Calculated properties

Within r2SCAN+rVV10, the reaction GeCl3* → GeCl2* + Cl* (decomposition of an adsorbed fragment; the group's Cl moves to a surface Si atom that is two bonds from its site, and its Ge atom bonds to a surface Si atom that is two bonds from its site) at the two atoms of one dimer (Si-GeCl3 and Si-Cl) on otherwise uncovered silicon (001) surface with 2×1 periodicity (2.36 nm² supercell) (remark: the path was followed in a higher electronic state; the surface rearranged as it relaxed) is found to have a bond distance of the new Cl-Si bond in the product state of 2.07 Å and a bond distance of the new Ge-Si bond in the product state of 2.50 Å.